a-SiO₂ slab with 4.1 surface OH per nm², reaction O-H* + HfCl4 → O-HfCl3* + HCl at a full inhibitor layer of tris(dimethylamino)(methyl)silane (bound by SiMe(NMe2)3 + H* → SiC5H15N2* + C2H7N; 1.4 per nm²), 1.45 nm² cell, gas at 10 Pa; transition-state theory on optB88-vdW//r²SCAN+rVV10 (remark: not checked against measurements; one patch of a glass that a learned potential made; the slab has a lower form; with estimated vibrations); log10(net TOF / s⁻¹) at 150 °C, without competing reactions: 1.5; log10(net TOF / s⁻¹) at 250 °C, without competing reactions: 1.3; log10(net TOF / s⁻¹) at 350 °C, without competing reactions: 1.2
rhombohedral ZnInGaO₄ (R3m, rhombohedral), point defect Nᵢ; DD-RSH-CAM (remark: a lower state may be missing; the host's gap may be too wide; this method missed its lab check); E(3+/2+) - E_VBM: 2.01 eV; E_CBM - E(3+/2+): 2.46 eV; E(2+/+) - E_VBM: 2.68 eV; E_CBM - E(2+/+): 1.78 eV; E(+/0) - E_VBM: 3.41 eV; E_CBM - E(+/0): 1.06 eV
a-HfO₂ slab with 6.7 surface OH per nm², (cyclopentadienyl)tris(dimethylamido)hafnium adsorbed on a full inhibitor layer of hexanethiol (bound by HexSH + OH* → C6H13S* + H2O; 4.2 per nm²), 1.19 nm² cell, gas at 10 Pa; transition-state theory on rev-vdW-DF2//r²SCAN+rVV10 (remark: not checked against measurements; one patch of a glass that a learned potential made; with estimated vibrations); log10 of the equilibrium fractional coverage by the intact molecule at 250 °C, ignoring reactions: -9.9
otherwise H-terminated Si(001)-2×1, band of the Si-H stretch of SiH bonded to Ge and two Si (one mode per cell) at the reacting site after the step SiH4(g) → SiH3* + H* (at the two atoms of one dimer (bare Si and bare Ge)), 2.4 nm² cell; rev-vdW-DF2 (remark: not checked against measurements; the product may have lower forms); per-cell infrared absorption intensity for light polarized normal to the surface: 13 km/mol